Simulation summary

isolated Au atom adsorbed at the B-type ledge of Cu(111) (triangular microfacet geometry); transition-state theory on r2SCAN+rVV10 (remark: this method missed its lab check on barriers; the prefactor is assumed, and may be tenfold off); step-edge exchange rate per path for adatom descent at 25 °C: 5.5e+08 s⁻¹; step-edge exchange rate per path for adatom descent at 100 °C: 2.6e+09 s⁻¹; step-edge exchange rate per path for adatom descent at 250 °C: 1.5e+10 s⁻¹; step-edge exchange rate per path for adatom descent at 400 °C: 3.9e+10 s⁻¹